Computed values

formula, symmetry, system, theory, Seebeck coefficient at 900 K and a carrier concentration of 1e+18 cm⁻³ [μV K⁻¹], Seebeck coefficient at 900 K and a carrier concentration of 1e+19 cm⁻³ [μV K⁻¹], Seebeck coefficient at 900 K and a carrier concentration of 1e+20 cm⁻³ [μV K⁻¹]
Zn5Te4S, Imm2, electrons as charge carriers, HSE06 + spin-orbit coupling, -409, -223, -105